Calculated properties

r2SCAN with HSE06 band edges gives the Ru_In defect in ordered In₀.₁₂₅Al₀.₈₇₅N [Cm, monoclinic] (chemically ordered alloy, μ − μ_element = -0.97 eV for Ru and 0 eV for In) (remark: an unsure finite-size correction; not checked against measurements) a formation energy with Fermi level at valence band top (charge +3) of -0.25 eV and a formation energy with Fermi level at valence band top (charge -3) of 17.15 eV.
r2SCAN with HSE06 band edges predicts that the Fᵢ defect in rhombohedral barium titanate (dopant-favourable growth limit, μ_F − μ_F(elemental) = -3.37 eV) (remark: a lower state may be missing; the guest may have taken a host atom's site; not checked against measurements) has a formation energy with Fermi level at valence band top (charge +2) of -0.01 eV.
r2SCAN+rVV10 with HSE06 band edges gives the Zn_Mo defect in 2H-molybdenum disulfide [P6₃/mmc, hexagonal] (at the chemical-potential limit giving the lowest formation energy, Δμ(Zn) = -1.95 eV, Δμ(Mo) = -2.97 eV (elemental references)) (remark: not checked against measurements) a formation energy with Fermi level at valence band top (charge 0) of 4.26 eV, a formation energy with Fermi level at valence band top (charge -1) of 4.65 eV, a formation energy with Fermi level at valence band top (charge -2) of 5.70 eV and a formation energy with Fermi level in mid gap of 3.91 eV.
r2SCAN with HSE06 band edges predicts that the Naᵢ defect in ordered Hf₀.₅Zr₀.₅O₂ [P2₁, monoclinic] (chemically ordered alloy, growth conditions giving the lowest formation energy, Δμ(Na) = -0.13 eV with respect to elemental Na) (remark: a lower state may be missing; not checked against measurements) has a formation energy with Fermi level at valence band top (charge +1) of -0.70 eV and a formation energy with Fermi level in mid gap of 2.15 eV.
r2SCAN+rVV10 with HSE06 band edges gives the Cl_Se defect in ordered GeSe₀.₇₅S₀.₂₅ [P1̄, triclinic] (ordered alloy, 2i site, 3 Ge neighbors at 2.56 Å on average, most favorable growth conditions for the defect, Δμ_Cl = -1.44 eV, Δμ_Se = -0.48 eV relative to the elements) (remark: not checked against measurements) a formation energy with Fermi level at valence band top (charge +1) of 0.07 eV, a formation energy with Fermi level at valence band top (charge -1) of 2.56 eV and a formation energy with Fermi level in mid gap of 0.80 eV.
r2SCAN with HSE06 band edges gives interstitial C in α-quartz SiO2 [P3221] (in the growth that favours it most, with chemical potentials relative to the elements of 0 eV for C) (remark: a lower state may be missing; not checked against measurements) a formation energy with Fermi level at valence band top (charge +2) of -0.60 eV, a formation energy with Fermi level at valence band top (charge +1) of 2.30 eV, a formation energy with Fermi level at valence band top (charge 0) of 4.91 eV, a formation energy with Fermi level at valence band top (charge -1) of 10.38 eV, a formation energy with Fermi level at valence band top (charge -2) of 17.31 eV and a formation energy with Fermi level in mid gap of 4.91 eV.
r2SCAN with HSE06 band edges + a polaron self-interaction correction predicts that the B_Si defect in Si₂CN₄ (silicon carbodiimide nitride) [Aea2, orthorhombic] (Δμ_B = -2.75 eV, Δμ_Si = -2.98 eV, relative to the elemental phases) (remark: the host itself is unstable; the chemical potentials are unsure; not checked against measurements) has a formation energy with Fermi level at valence band top (charge 0) of 2.35 eV.
r2SCAN with HSE06 band edges gives the La_Ce defect in cubic ceria (at the chemical-potential limit giving the lowest formation energy, Δμ(La) = -7.53 eV, Δμ(Ce) = -8.97 eV (elemental references)) (remark: not checked against measurements) a formation energy with Fermi level at valence band top (charge -1) of 2.06 eV and a formation energy with Fermi level in mid gap of 0.24 eV.